Lu7GeNb7WO32 [P2] by r2SCAN -> mass density 7.65 g/cm³, decomposition energy ΔE_d (compound minus competing phases) 30 meV/atom, E_coh 6.93 eV per atom
cubic BAs [F-43m] by r2SCAN -> mass density 5.20 g/cm³, decomposition energy ΔE_d (compound minus competing phases) 19 meV/atom, E_coh 4.63 eV per atom; vs experimental value: density = 5.22 g/cm³ (zincblende, 300 K)
Mg8Hg7TcSe8S8 [R3m] by r2SCAN+rVV10 -> mass density 5.25 g/cm³, decomposition energy ΔE_d (compound minus competing phases) 171 meV/atom, E_coh 3.10 eV per atom
IrSiAsP [P21] by r2SCAN -> mass density 8.00 g/cm³, E_coh 5.06 eV per atom
Y7GeVW7O32 [P1] by r2SCAN+U -> mass density 7.13 g/cm³, decomposition energy ΔE_d (compound minus competing phases) 108 meV/atom
BiHf2Ti9O24 [P2] by HSE06 -> mass density 5.88 g/cm³, decomposition energy ΔE_d (compound minus competing phases) 61 meV/atom
WMo6Be6B8 [P63/m] by r2SCAN -> mass density 7.76 g/cm³, E_coh 5.81 eV per atom, DOS at the Fermi level 0.27 per eV per atom
In5Os(BO3)6 [P-3] by r2SCAN -> mass density 6.00 g/cm³, decomposition energy ΔE_d (compound minus competing phases) 48 meV/atom, E_coh 5.76 eV per atom
KSrVO4 [Pnma] by r2SCAN -> mass density 3.72 g/cm³, decomposition energy ΔE_d (compound minus competing phases) -41 meV/atom, E_coh 5.55 eV per atom
SnGeO2F4 [C2/m] by r2SCAN+rVV10 -> mass density 5.36 g/cm³, decomposition energy ΔE_d (compound minus competing phases) 55 meV/atom, E_coh 4.39 eV per atom
Ga2GeO5 [P2/m] by r2SCAN -> mass density 4.91 g/cm³, decomposition energy ΔE_d (compound minus competing phases) 40 meV/atom, E_coh 4.92 eV per atom; vs experimental value: Ga2GeO5 (Pnnm): density = 4.98 g/cm³
Zr [P63/mmc] by PBEsol -> mass density 6.75 g/cm³, decomposition energy ΔE_d (compound minus competing phases) 56 meV/atom, DOS at the Fermi level 1.66 per eV per atom; vs experimental value: Zr (α, hcp, P63/mmc): density = 6.5 g/cm³ (298 K)
GeTeO5 [P21/c] by r2SCAN+rVV10 -> mass density 6.46 g/cm³, decomposition energy ΔE_d (compound minus competing phases) 105 meV/atom, E_coh 4.26 eV per atom
Ba5ScNb15O23F2 [I4mm] by r2SCAN -> mass density 6.67 g/cm³, decomposition energy ΔE_d (compound minus competing phases) 38 meV/atom, E_coh 6.61 eV per atom, DOS at the Fermi level 0.21 per eV per atom
MnCo2Sn3 [Cmmm] by r2SCAN -> mass density 8.19 g/cm³, decomposition energy ΔE_d (compound minus competing phases) 83 meV/atom, E_coh 3.75 eV per atom, DOS at the Fermi level 0.32 per eV per atom
Ga6ThTe8 [P-3m1] by r2SCAN+D4 -> mass density 5.83 g/cm³, decomposition energy ΔE_d (compound minus competing phases) 72 meV/atom